DFT results

At the r2SCAN+D3(BJ) level, the (010) facet of VNbO5 in P21/m, No. 11 (9.2 Å thick film) shows a CBM depth below vacuum of 5.16 eV. At the SCAN+rVV10 level, the (11-20) facet of PbKP in P63mc, No. 186 (8.3 Å thick film) shows a CBM depth below vacuum of 2.70 eV. According to LDA, the (010) facet of Ga3InN2As2 in Cm, No. 8 (9.0 Å thick film) has a CBM depth below vacuum of 4.52 eV. At the BEEF-vdW level, a neutral fluorine vacancy (next to 1 Ni) in a sheet of Bi2NiF8 (33-atom supercell) (remark: doubtful) shows a CBM depth below vacuum of 5.78 eV. At the HSE06 level, the (010) facet of ZnCd2Te3 in Cc, No. 9 (6.7 Å thick film) shows a CBM depth below vacuum of 3.42 eV. At the r2SCAN+rVV10 level, the (100) facet of PbCa4Te5 in I4/mmm, No. 139 (9.0 Å thick film) shows a CBM depth below vacuum of 3.16 eV. At the PBEsol level, the (11-20) facet of CdK2Cs2P2 in R-3m, No. 166 (5.8 Å thick film) shows a CBM depth below vacuum of 1.46 eV. According to r2SCAN+D4, the (010) surface of ZnInNO in Pmc21 (17.4 Å film) has a CBM depth below vacuum of 5.28 eV. At the HSE06 level, the (10-10) facet of AgF in P63/mmc, No. 194 (5.3 Å thick film) (remark: doubtful: the cell's symmetry or starting geometry may have kept it from a lower structure) shows a CBM depth below vacuum of 5.32 eV. According to HISS+SOC, a 2D sheet of LaHCl2 in R3m, No. 160 (2L) has a CBM depth below vacuum of 2.50 eV. At the r2SCAN+rVV10 level, a 2D sheet of WO2F2 in Cc, No. 9 (2L) shows a CBM depth below vacuum of 6.58 eV. According to r²SCAN, a (11-20) slab of CuSrBaGe (thickness ≈ 9 Å, indices referred to the ordered cell, Ca substituted for the outermost Ba) has a CBM depth below vacuum of 2.96 eV.